Simulation summary

Ni9Sc2V in P4/mmm, Zr replacing vanadium, substituted fraction x = 1/4 | r²SCAN | a: 3.630 Å | length of lattice vector c: 10.93 Å | average nearest-neighbor distance at the 12-coordinate dopant site: 2.587 Å | relative change in volume per atom: 1.428 %
VRh3 in P63/mmc, neutral Rh-on-V antisite, 24-atom cell | LDA | density of states N(E) averaged over approximately E_F ± 0.4 eV: 0.893 states/eV per atom
S2Sc5 in C2/c | r²SCAN | atomic volume: 20 Å^3/atom
Au9PdPt2 in P4/mmm, neutral Au vacancy defect (site 1 of 4), 24-atom supercell | HSE | density of states N(E) averaged over approximately E_F ± 0.4 eV: 0.290 states/eV per atom
Ir8Pd in I4/mmm | GGA-PBEsol | density of states N(E) averaged over approximately E_F ± 0.2 eV: 1.034 states/eV per atom
Ca4IrO6 in R-3c, Si replacing O, substituted fraction x = 1/24 | r2SCAN0 | calculated highest occupied to lowest unoccupied eigenvalue gap: 1.509 eV | M_tot per cell: 2 Bohr magnetons | largest atomic spin magnetic moment: 0.575 Bohr magnetons
Ga2TiV2 in P4/mbm | r²SCAN | atomic volume: 15 Å^3/atom
BaF6InV in P3m1, neutral interstitial Cu, 27-atom supercell | GGA-PBEsol (remark: doubtful) | calculated largest gap near E_F: 1.159 eV
MgLa2Pt3Sn4 in C222, Bi substituting for Sn (site 3 of 3), 1 in 12 | HSE (remark: doubtful: it includes the strain energy of another functional's geometry) | ΔE_sub: 0.2 eV
BaH4O3 in Pmc21, neutral O vacancy defect (4-fold site), 32-atom supercell, referenced to the pure elements | r²SCAN | formation enthalpy: 3.7 eV
RuRhNi2 in I-4m2, (100) surface, 5.4 Å film | GGA-PBEsol | surface energy per unit area: 3.0 J m⁻²
Cu2P2Sn in P-3m1, (10-11) surface, 11.8 Å thin film | HSE (remark: doubtful: it includes the strain energy of another functional's geometry) | surface energy per unit area: 0.5 J m⁻²
OZr3 in R-3c, Se replacing O, substituted fraction x = 1/8 | GGA-PBEsol | density of states N(E) averaged over approximately E_F ± 0.4 eV: 0.663 states/eV per atom
AgZr5 in P4/mmm, (101) surface, 6.1 Å thin film | GGA-PBEsol | workfunction: 3.6 eV
RbAg3Se2 in C2/m, (110) surface, 8.3 Å film | HSE | calculated lowest direct band-gap energy E_dir: 2.198 eV
In3Ir2RhZr3 in P-62m | GGA-PBEsol | atomic volume: 18 Å^3/atom
InIr2Mg in Fm-3m, (110) surface, 6.7 Å thin film | optB88-vdW | workfunction: 4.6 eV
TaNb2Al in P4/mmm, (110) surface, 4.8 Å film | optPBE-vdW | workfunction: 4.8 eV
YGeS in I4/mmm, (100) surface, 5.6 Å film | LDA | workfunction: 4.4 eV
MnNiS4 in Imma | HSE (remark: not the ground state) | enthalpy of formation: -0.4 eV per atom
SrSbO2Cl in P21/m | GGA-PBEsol | atomic volume: 21 Å^3/atom
CCl2Eu2N2 in C2/m | PBEsol+SOC | largest atomic spin magnetic moment: 6.613 Bohr magnetons | maximum absolute local orbital moment: 0.065 Bohr magnetons
C2HfNTi2 in I4mm, (110) surface, 6.6 Å thin film | HSE | density of states N(E) averaged over approximately E_F ± 0.2 eV: 0.206 states/eV per atom
ordered Mg0.5Cd0.5Te in R3m, Ag replacing Mg (site 1 of 2), substituted fraction x = 1/8 | DD-r2SCANH (remark: doubtful) | M_tot per cell: 0.000 Bohr magnetons | largest atomic spin magnetic moment: 0.000 Bohr magnetons